[SevenNet-0+D3(BJ) (machine-learned potential)] Ga4CdSe7 [C2/c]: formation energy = -0.53 eV/atom
[SevenNet-l3i5 (machine-learned potential)] Ba7Al3O2 [Cmmm]: formation energy = -0.89 eV/atom
[HSE06] AlIn4P4As [R3m]: formation energy = -0.39 eV/atom
[optB88-vdW] Pt2ZrSe3Te3 [P3m1]: formation energy = -0.53 eV/atom
[r2SCAN+rVV10] MoNb3Se2Te6 [P3m1]: formation energy = -0.57 eV/atom
[PET-MAD-S 1.6 (machine-learned potential)] PbCd2SiAs4 [I-42m]: formation energy = -0.11 eV/atom
[r2SCAN] AlCoRuTi [Pmmm]: formation energy = -0.70 eV/atom
[r2SCAN+rVV10] ZrSc2Mg [P4/mmm] (remark: doubtful: it includes the strain energy of another functional's geometry): formation energy = -0.05 eV/atom
[r2SCAN] ZrSc2SrO6 [P4/mmm]: formation energy = -3.15 eV/atom
[AM05] Zn2Ag2Pb3P4 [P-3m1] (remark: doubtful: it includes the strain energy of another functional's geometry): formation energy = 0.01 eV/atom
[HSE06] B3Al4As6Sb [Imm2] (remark: doubtful: it includes the strain energy of another functional's geometry): formation energy = -0.15 eV/atom
[PBEsol] ZnCd3S2Se2 [P3m1]: formation energy = -0.58 eV/atom
[PET-MAD-S 1.6 (machine-learned potential)] AgCa2LiCl6 [R3]: formation energy = -2.18 eV/atom
[PBEsol] FePdSrSb2 [F222]: formation energy = -0.49 eV/atom
[MACE-MPA-0 (machine-learned potential)] InB4P4Sb [Imm2]: formation energy = -0.02 eV/atom
[WC] AlFe3Ti2 [P4/mmm]: formation energy = -0.46 eV/atom
[MACE-MPA-0 (machine-learned potential)] NiRuCoSi6 [P3m1]: formation energy = -0.39 eV/atom
[MS1] VTaSe4 [P2/m] (remark: doubtful: it includes the strain energy of another functional's geometry): formation energy = -0.75 eV/atom
[SevenNet-l3i5 (machine-learned potential)] SnAuCu6 [P-6m2]: formation energy = 0.00 eV/atom
[SOGGA] Al5Co2Mn [I4/mmm]: formation energy = -0.38 eV/atom
[TM] GaIn3Sb4 [I2_12_12_1] (remark: doubtful: it includes the strain energy of another functional's geometry): formation energy = -0.03 eV/atom
[r2SCAN] Tl2GeI4 [I4/mmm]: formation energy = -0.65 eV/atom
[PET-OMat-S (machine-learned potential)] Mo5Ir [Amm2]: formation energy = 0.16 eV/atom
[TM] Pt2TaSe3Te3 [Cm] (remark: doubtful: it includes the strain energy of another functional's geometry): formation energy = -0.36 eV/atom
[SevenNet-0 (machine-learned potential)] Hg2MgSe3 [Cc]: formation energy = -0.53 eV/atom
[PBEsol] CuPtPO2 [Cmc2_1]: formation energy = -0.89 eV/atom
[MACE-MPA-0 (machine-learned potential)] Al3CoTi2 [Cmmm]: formation energy = -0.38 eV/atom
[r2SCAN] SnGa2I6 [R3] (remark: doubtful: it includes the strain energy of another functional's geometry): formation energy = -0.72 eV/atom
[TPSS] Sn5Ge4Si [Cm] (remark: doubtful: it includes the strain energy of another functional's geometry): formation energy = 0.05 eV/atom
[PBEsol] Sn2Hg2Sr [P2_1/m]: formation energy = -0.39 eV/atom
[SG4] PtNb2Hf3 [Cmmm] (remark: doubtful: it includes the strain energy of another functional's geometry): formation energy = -0.33 eV/atom
[rMS-RPBEl] BaCs2Te2 [Ibam] (remark: doubtful: it includes the strain energy of another functional's geometry): formation energy = -1.33 eV/atom